Calculated properties

When a Sc2IrCo(110) slab [Fm-3m] (film thickness 4.4 Å) is calculated with DFT-PBEsol, the surface energy γ is 1.8 J m-2.
When a HfFe2Ge(110) slab [Fm-3m] (film thickness 12.5 Å) is calculated with DFT-PBEsol (remark: doubtful), the largest local spin magnetic moment μ_spin is 0.603 Bohr magnetons.
We ran DFT (LDA) on a FrAgS(010) slab [Cmcm] (film thickness 13.7 Å) and found that its ionization potential (IP) is 3.7 eV.
When Ni3Fe2Cu3 [Cmmm] is calculated with PET-OMat-S (machine-learned potential), the volume is 11 Å^3/atom.
We ran DFT-PBEsol on NaAlPo2 [I4/mcm] and found that its lattice parameter a is 8.334 Å, its c lattice constant is 6.951 Å, its ρ_calc is 6.438 g/cm^3, its mean nearest-neighbour distance is 2.932 Å and its minimum interatomic distance is 2.750 Å.
We ran MS-PBEl on neutral tellurium on the boron site in Hf2BTe [R-3m] (calculated in a cell of 28 atoms) and found that its DOS near EF (about ±0.4 eV) is 0.348 states/eV per atom.
We ran DFT-PBEsol on RhPt2Al4 [R-3m] and found that its frequency of the lowest Γ-point optical mode (negative values denote imaginary frequencies) is 88.80 1/cm.
When an Y2CoZn(110) slab [P4/mmm] (film thickness 9.6 Å) is calculated with hybrid DFT (HSE06) (remark: doubtful: it includes the strain energy of another functional's geometry), the surface energy γ is 1.3 J m-2.
When Ti2IrGe2 [C2/m] is calculated with PET-OMat-S (machine-learned potential), the volume is 16 Å^3/atom.
We ran DFT-PBEsol on a Ti3Pd4In2(10-10) slab [P-3m1] (film thickness 15.4 Å) and found that its work function Φ is 4.3 eV.
We ran PET-MAD-S 1.6 (machine-learned potential) on a neutral missing tantalum atom (site 2 of 2) in HfTa2NbN4 [P3m1] (32-site supercell, all Δμ = 0 relative to the elemental phases) and found that its E_form is 1.6 eV.
We ran r2SCAN+SOC on a Ca2Rh(101) slab [I4/mcm] (film thickness 11.5 Å) and found that its work function Φ is 2.9 eV.